| compound | system | theory | volume per atom [Å³/atom] |
|---|---|---|---|
| příbramite (CuSbSe2) | (001) in-plane biaxial strain of -1.5% | r2SCAN meta-GGA | 24 |